{"compound": "amorphous InGaZnO4 of low density (5.24 g/cm³)", "system": "Ga atom (bonded to 4 O at 1.81 to 1.89 Å) (the highest in coupling of 3 such), defect-free, quenched sample 1", "method": "LAK on r2SCAN geometries", "remark": "such values missed their lab check; a learned potential made the glass; the sign means little, as η is near 1", "⁷¹Ga quadrupole coupling C_Q (eQV_zz/h) [MHz]": 19.5}